Simulation summary

DFT (PBEsol) gives ordered MgS₀.₂Se₀.₈ (space group Immm, orthorhombic) an atomic volume of 19.6 A^3/atom.
DFT (PBEsol) gives Pb₂ZrTiN₄ (lead zirconium titanium nitride) (space group P4mm, tetragonal) an atomic volume of 15.1 A^3/atom.